According to HSEsol, a neutral Au-on-Sn antisite (Au_Sn) (site 3 of 3) in Sn₅Cu₆Au [#187] (36 atoms/cell) has a DOS within ~0.4 eV of EF of 0.305 states/eV per atom.

At the r²SCAN level, Ga₆Cu₅ScSi [#1] (pair arrangement: intermediate) (remark: doubtful: the reference from which the result counts may be unsound) shows a pair binding energy (negative = bound) of -0.056 eV.

According to HSE, a neutral Ca vacancy (Vac_Ca) in VCaB₄ [#191] (24-atom supercell, elemental reference states) (remark: doubtful: it includes the strain energy of another functional's geometry) has an energy of formation of 0.9 eV.

According to GGA-PBEsol, a neutral Sn-on-Pt antisite (Sn_Pt) (5-fold site) in Sn₄AgPt₃Ba₂ [#115] (30 atoms/cell) has a DOS within ~0.4 eV of EF of 0.492 states/eV per atom.

According to HSE, a neutral P vacancy (next to 2 Nb, 3 Ta and 1 W) in Ta4NbWP6 [Imm2] (36-atom cell, from the pure elements) (remark: doubtful: it includes the strain energy of another functional's geometry) has an energy of formation of 4.8 eV.

At the r²SCAN level, Sn₅S₆ [#12] shows an E_form of -0.4 eV per atom.

At the r²SCAN level, the (11-20) surface of Hf2PbC [P63/mmc] (6.7 Å film) shows a DOS within ~0.2 eV of EF of 0.516 states/eV per atom.

At the vdW-DF3-opt1 level, the ScLaC(010) surface [#59] (18.3 Å thin film) (remark: doubtful: it includes the strain energy of another functional's geometry) shows a γ_surf of 1.0 J m-2.

At the HSE level, the RuV₃(001) surface [#63] (10.4 Å thin film) shows an electron work function of 4.7 eV.

At the GGA-PBEsol level, the HgMgI₂(112̄0) surface [#166] (12.3 Å thin film) shows an electron affinity (EA) of 3.6 eV.

At the r²SCAN level, a neutral Rh-on-Co antisite (Rh_Co) (site 1 of 2) in Al₆Ni₃Co₂Rh [#38] (24-atom supercell, elemental reference states) shows an energy of formation of -1.2 eV.

At the HSE level, the Co₄IrRu(010) surface [#38] (6.5 Å thin film) (remark: doubtful: the cells may be in different spin or electronic states, so their differences needn't come from the stated change) shows a DOS within ~0.2 eV of EF of 0.377 states/eV per atom and a spin polarization near the Fermi level of 14.82 %.

At the rev-vdW-DF2 level, neutral interstitial C (Cᵢ) in W₄VTiN₆ [#6] (24-atom supercell, elemental reference states) (remark: doubtful: it includes the strain energy of another functional's geometry) shows an energy of formation of 5.4 eV.

At the GGA-PBEsol level, Br substituting for Te in Cu2HgSiSe2Te2 [C2] (1 in 8) (remark: doubtful) shows a ΔE_sub of 0.2 eV.

According to optB88-vdW, the (110) surface of GaSn2Sb [I-42d] (9.0 Å film) (remark: doubtful) has a DOS within ~0.2 eV of EF of 0.175 states/eV per atom.

According to HSEsol, a (11-20) film of In4P3As (about 10 Å thick ({110} on the underlying cubic axes), with Sb for the outermost As) has an electron affinity (EA) of 4.0 eV.

At the r²SCAN level, a (110)-oriented film of Ni₂LiSi (t ≈ 10 Å, outermost Li atoms replaced with Mg) shows an electron work function of 3.8 eV.

According to GGA-PBEsol, BiNaK₂ [#194] has an E_form of -0.4 eV per atom.

According to HISS+SOC, the Cd₅S₄Se(100) surface [#82] (9.3 Å thin film) (remark: doubtful: it includes the strain energy of another functional's geometry) has a γ_surf of 0.8 J m-2.

At the HISS level, the (110) surface of CuMoO4 [Cmcm] (9.6 Å film) shows a calculated energy gap of 3.3 eV.

According to GGA-PBEsol, Zr4PdPt3In8 [I4/mmm] has an E_form of -0.4 eV per atom.

At the SevenNet-0 (machine-learned potential) level, the MoWCr₂N₄(112̄0) surface [#187] (4.2 Å thin film) shows a γ_surf of 1.6 J m-2.

At the r²SCAN+D3(BJ) level, Bi substituting for S in TaSnSSe3 [P3m1] (1 in 4) shows a ΔE_sub of 2.4 eV.

At the vdW-DF-cx level, a substitutional As impurity at the Sn site (As_Sn) (site 3 of 8) in Sn₈Ge₇Si [#1] (substitution level 1/16) (remark: doubtful: it includes the strain energy of another functional's geometry) shows a ΔE_sub of 0.5 eV.

At the GGA-PBEsol level, a neutral Ga-on-V antisite in VMo3Ga2C2 [P3m1] (32-atom cell) shows a DOS within ~0.4 eV of EF of 0.563 states/eV per atom.

According to GGA-PBEsol, the Ni₇Nb₂(001) surface [#12] (11.7 Å thin film) has an electron work function of 5.2 eV.

At the HSE level, the Ga₃RuSr₂(101̄0) surface [#194] (5.0 Å thin film) (remark: doubtful) shows an electron work function of 2.3 eV.

At the GGA-PBEsol level, a freestanding sheet of Zr₂Se₃Te shows an electron work function of 5.1 eV.

At the r²SCAN level, Al₄NiIrRu₄ [#99] shows a lattice parameter a of 2.934 Å, a c-axis length of 15.20 Å, a D_calc of 9.690 g/cm³, an average nearest-neighbor distance ⟨dNN⟩ of 2.547 Å and a shortest interatomic contact of 2.466 Å.

At the RS-DDH level, Ti₂ZrGeO₈ [#21] shows a calculated largest eigenvalue gap in the neighborhood of the Fermi level of 4.422 eV and a calculated occupied-unoccupied gap of 4.422 eV.

At the r²SCAN+SOC level, the GaZn₄Ca₅(101) surface [#123] (10.6 Å thin film) (remark: doubtful: it includes the strain energy of another functional's geometry) shows a γ_surf of 0.9 J m-2.

At the r²SCAN level, a neutral Bi vacancy (V_Bi) (11-fold site) in Bi₃Pt₂Mg₈ [#65] (26 atoms/cell) shows an average displacement of first-nearest-neighbor atoms away from the defect site of 0.002 Å and a greatest distance moved by any host atom of 0.625 Å.